DFT results

According to ωB97X-D3(BJ), the gas-phase ligand-exchange reaction TiHF3 + BH3 → TiH2F2 + BH2F has a length of the first reactant's titanium–fluorine bond undergoing reaction of 1.75 Å, a MBO(Ti–F) for the reacting bond in the first reactant of 0.98, a q(Ti) (Hirshfeld, reactant 1) of 0.75 e, a B–H interatomic distance for the bond undergoing reaction in the second reactant of 1.20 Å, a second-reactant Mayer bond order for the B–H bond that undergoes reaction of 0.98 and a Hirshfeld charge on B in the second reactant of 0.18 e.